crystal, space group, system, method, remark, result
NiCu₃, -, "film, in (001) orientation,, about 13 Å thick ({10-10} on the underlying hexagonal axes), with Fe for the outermost Cu", DFT-HSE06, -, density of states within about 0.2 eV of the Fermi level 0.285 states/eV per atom; spin polarisation near the Fermi level -16.76 %; largest spin moment on one atom 3.316 μB
Zn4SSe3, P3m1, "(11-20) surface, 9.8 Å film", HISS, -, electron affinity 3.25 eV
Ca₂ZnGa₆(110) slab, "C2/m, #12", 15.1 Å film, r2SCAN+D3(BJ), doubtful: it includes the strain energy of another functional's geometry, surface energy 1.05 J/m2
RbI₃, "Pnma, #62", "Cs at the Rb position, 1 in 8", DFT-r2SCAN, -, lattice constant a 10.95 Å; lattice constant b 6.770 Å; lattice constant c 9.989 Å; mean distance from the doped site to its 10 nearest neighbours 4.008 Å; change in volume per atom 1.138 %